formula; space group; functional; color coordinate L*; CIELAB a*; CIELAB yellow-blue coordinate b*; CIE 1976 a,b chroma
La-Fe-Ga compound La2FeGa6; #225; r²SCAN; 80; 4; 0.00; 4
Ba-La-Au-Zn compound BaLaAu2Zn2; #164; r²SCAN; 83; 7; 7; 10
Nb2BSb; #194; r²SCAN; 75; -1; 2; 2
Ca-La-In compound Ca4LaIn5; #123; r²SCAN; 82; 2; 2; 3
Sr-Pd-Au compound Sr3Pd2Au9; #71; r²SCAN; 74; 3; 0.00; 3
La3Rh2Sn7; Cmmm; r²SCAN; 78; -1; 4; 4
La2C2Bi; #15; r²SCAN; 67; -1; 0.00; 1
Y-Ni-Ag compound Y3Ni2Ag; #123; r²SCAN; 71; 2; 3; 4
Fe-Pt compound FePt3; #194; r²SCAN; 86; -1; 3; 3
PaNiRh2; P4/mmm; r²SCAN; 74; 0.00; -2; 2
Ba-Pt-Ag-Zn compound Ba3Pt2Ag2Zn4; #164; r²SCAN; 79; -2; 7; 7
NbPd4Au; C2/m; r²SCAN; 81; 2; -3; 4
WFeP8; P-31c; r²SCAN; 73; 2; -2; 2
Y3GeTe2; #71; r²SCAN+rVV10; 65; -1; 3; 3
Ba5Ge3F; #140; r²SCAN; 72; -1; 7; 7
tantalum gallium phosphide Ta5GaP2; #140; r²SCAN; 79; -1; 5; 5
Mg-Zr-Pt-Zn compound MgZrPt4Zn2; #123; r²SCAN; 76; 0.00; 1; 1
Zr-Ni-Pt compound ZrNi2Pt; #63; r²SCAN; 82; 0.00; 1; 1
magnesium copper antimonide MgCu9Sb2; #166; r²SCAN; 87; 2; 3; 4
Mg-Co-Ni-Ga compound MgCoNiGa; #216; r²SCAN; 79; 3; 10; 10
Mn-Cu-Al compound MnCuAl2; #123; r²SCAN; 77; -2; 2; 3
Ru-Pd-Al compound Ru2PdAl3; #123; r²SCAN; 69; -3; -2; 4
SrRhPt; Imma; r²SCAN; 84; -2; 9; 10
scandium manganese carbide ScMn3C2; #38; r²SCAN; 75; 0.00; 3; 3
HfRhPt; P63/mmc; r²SCAN; 78; 1; -2; 2
Sc-Pd-Al compound Sc2Pd4Al3; #64; r²SCAN; 77; 1; 8; 8
Sc6Ge2Te3S; #12; r²SCAN; 68; 4; 3; 5
Sc3Pt2Zn; P-3m1; r²SCAN; 72; 3; 21; 21
Hf-Au compound Hf3Au; #223; r²SCAN; 87; -4; 7; 8
Mg3Pt2Hg; P4/mmm; r²SCAN; 89; 1; 5; 5
Ni-Rh-Pd compound NiRh2Pd2; #164; r²SCAN; 88; -2; 3; 4
strontium palladium silicide Sr2Pd2Si; #15; r²SCAN; 80; 0.00; 7; 7